Computed values

monoclinic Sr6Ir3Zn2Cd (Cm, no. 8); DFT (PBEsol); mass density 5.726 g/cm^3; ⟨dNN⟩ 2.794 angstrom; a-axis length 7.641 angstrom; unit cell dimension b 13.22 angstrom; unit-cell edge length c 8.144 angstrom; conventional-cell β 108.5 deg